{"compound": "Au8Ta", "space_group": "I4/mmm, tetragonal", "method": "r²SCAN", "intensity reflection coefficient at 450 nm [%]": 50, "intensity reflection coefficient at 550 nm [%]": 60, "intensity reflection coefficient at 633 nm [%]": 67, "intensity reflection coefficient at 650 nm [%]": 69}
{"compound": "Rh9LaBa2", "space_group": "R-3m, rhombohedral", "method": "r²SCAN", "intensity reflection coefficient at 450 nm [%]": 55, "intensity reflection coefficient at 550 nm [%]": 61, "intensity reflection coefficient at 633 nm [%]": 62, "intensity reflection coefficient at 650 nm [%]": 63}
{"compound": "Cu2SnTe4", "space_group": "I-42m", "method": "r2SCAN+rVV10", "intensity reflection coefficient at 450 nm [%]": 30, "intensity reflection coefficient at 550 nm [%]": 22, "intensity reflection coefficient at 633 nm [%]": 23, "intensity reflection coefficient at 650 nm [%]": 25}
{"compound": "PtAgSb", "space_group": "F-43m", "method": "r²SCAN", "intensity reflection coefficient at 450 nm [%]": 33, "intensity reflection coefficient at 550 nm [%]": 35, "intensity reflection coefficient at 633 nm [%]": 73, "intensity reflection coefficient at 650 nm [%]": 76}
{"compound": "CoNi9Ga2", "space_group": "P4/mmm", "method": "r²SCAN", "intensity reflection coefficient at 450 nm [%]": 64, "intensity reflection coefficient at 550 nm [%]": 67, "intensity reflection coefficient at 633 nm [%]": 68, "intensity reflection coefficient at 650 nm [%]": 69}
{"compound": "ZnRh5Ti4", "space_group": "P4/mmm, tetragonal", "method": "r²SCAN", "intensity reflection coefficient at 450 nm [%]": 50, "intensity reflection coefficient at 550 nm [%]": 46, "intensity reflection coefficient at 633 nm [%]": 44, "intensity reflection coefficient at 650 nm [%]": 44}
{"compound": "Sc2CoPtC", "space_group": "P4/mmm", "method": "r²SCAN", "intensity reflection coefficient at 450 nm [%]": 43, "intensity reflection coefficient at 550 nm [%]": 50, "intensity reflection coefficient at 633 nm [%]": 52, "intensity reflection coefficient at 650 nm [%]": 53}
{"compound": "Sn4Cu2Rh", "space_group": "R-3m, rhombohedral", "method": "r²SCAN", "intensity reflection coefficient at 450 nm [%]": 68, "intensity reflection coefficient at 550 nm [%]": 60, "intensity reflection coefficient at 633 nm [%]": 62, "intensity reflection coefficient at 650 nm [%]": 63}
{"compound": "GaIr2BaSi", "space_group": "P4/nmm, tetragonal", "method": "r²SCAN", "intensity reflection coefficient at 450 nm [%]": 50, "intensity reflection coefficient at 550 nm [%]": 49, "intensity reflection coefficient at 633 nm [%]": 50, "intensity reflection coefficient at 650 nm [%]": 51}
{"compound": "Sn2Ag2LaCa2", "space_group": "R-3m, rhombohedral", "method": "r²SCAN", "intensity reflection coefficient at 450 nm [%]": 43, "intensity reflection coefficient at 550 nm [%]": 54, "intensity reflection coefficient at 633 nm [%]": 46, "intensity reflection coefficient at 650 nm [%]": 46}
{"compound": "BiPd8", "space_group": "I4/mmm, tetragonal", "method": "r²SCAN", "intensity reflection coefficient at 450 nm [%]": 60, "intensity reflection coefficient at 550 nm [%]": 65, "intensity reflection coefficient at 633 nm [%]": 68, "intensity reflection coefficient at 650 nm [%]": 69}
{"compound": "In2Zr4CN", "space_group": "P-3m1, trigonal", "method": "r²SCAN", "intensity reflection coefficient at 450 nm [%]": 51, "intensity reflection coefficient at 550 nm [%]": 55, "intensity reflection coefficient at 633 nm [%]": 53, "intensity reflection coefficient at 650 nm [%]": 53}
{"compound": "RhCo2Zr3", "space_group": "P4/mmm, tetragonal", "method": "r²SCAN", "intensity reflection coefficient at 450 nm [%]": 46, "intensity reflection coefficient at 550 nm [%]": 46, "intensity reflection coefficient at 633 nm [%]": 47, "intensity reflection coefficient at 650 nm [%]": 47}
{"compound": "YCu2Ge", "space_group": "Cmcm", "method": "r²SCAN", "intensity reflection coefficient at 450 nm [%]": 50, "intensity reflection coefficient at 550 nm [%]": 51, "intensity reflection coefficient at 633 nm [%]": 51, "intensity reflection coefficient at 650 nm [%]": 51}
{"compound": "Pd7MgTe2", "space_group": "I4/mmm, tetragonal", "method": "r²SCAN", "intensity reflection coefficient at 450 nm [%]": 56, "intensity reflection coefficient at 550 nm [%]": 61, "intensity reflection coefficient at 633 nm [%]": 64, "intensity reflection coefficient at 650 nm [%]": 63}
{"compound": "Al2PdSc", "space_group": "Cmcm, orthorhombic", "method": "r²SCAN", "intensity reflection coefficient at 450 nm [%]": 49, "intensity reflection coefficient at 550 nm [%]": 55, "intensity reflection coefficient at 633 nm [%]": 56, "intensity reflection coefficient at 650 nm [%]": 57}
{"compound": "CaPdZn2", "space_group": "Cmcm", "method": "r²SCAN", "intensity reflection coefficient at 450 nm [%]": 63, "intensity reflection coefficient at 550 nm [%]": 73, "intensity reflection coefficient at 633 nm [%]": 74, "intensity reflection coefficient at 650 nm [%]": 74}
{"compound": "Ga3WTi4", "space_group": "I4/mmm, tetragonal", "method": "r²SCAN", "intensity reflection coefficient at 450 nm [%]": 54, "intensity reflection coefficient at 550 nm [%]": 53, "intensity reflection coefficient at 633 nm [%]": 56, "intensity reflection coefficient at 650 nm [%]": 56}
{"compound": "MnTeO2", "space_group": "R-3m", "method": "r2SCAN+U", "intensity reflection coefficient at 450 nm [%]": 55, "intensity reflection coefficient at 550 nm [%]": 60, "intensity reflection coefficient at 633 nm [%]": 63, "intensity reflection coefficient at 650 nm [%]": 63}
{"compound": "Zn11CuCa", "space_group": "C2/m, monoclinic", "method": "r²SCAN", "intensity reflection coefficient at 450 nm [%]": 72, "intensity reflection coefficient at 550 nm [%]": 71, "intensity reflection coefficient at 633 nm [%]": 71, "intensity reflection coefficient at 650 nm [%]": 71}
{"compound": "La4GaSe2S", "space_group": "P2/m", "method": "r2SCAN+rVV10", "intensity reflection coefficient at 450 nm [%]": 25, "intensity reflection coefficient at 550 nm [%]": 28, "intensity reflection coefficient at 633 nm [%]": 37, "intensity reflection coefficient at 650 nm [%]": 39}
{"compound": "Pd3Cu4Ag", "space_group": "I4/mmm", "method": "r²SCAN", "intensity reflection coefficient at 450 nm [%]": 55, "intensity reflection coefficient at 550 nm [%]": 61, "intensity reflection coefficient at 633 nm [%]": 65, "intensity reflection coefficient at 650 nm [%]": 65}
{"compound": "Ru6VSc5", "space_group": "Cmmm, orthorhombic", "method": "r²SCAN", "intensity reflection coefficient at 450 nm [%]": 51, "intensity reflection coefficient at 550 nm [%]": 54, "intensity reflection coefficient at 633 nm [%]": 54, "intensity reflection coefficient at 650 nm [%]": 54}
{"compound": "Hf2NbZn", "space_group": "P4/mmm", "method": "r²SCAN", "intensity reflection coefficient at 450 nm [%]": 49, "intensity reflection coefficient at 550 nm [%]": 46, "intensity reflection coefficient at 633 nm [%]": 50, "intensity reflection coefficient at 650 nm [%]": 50}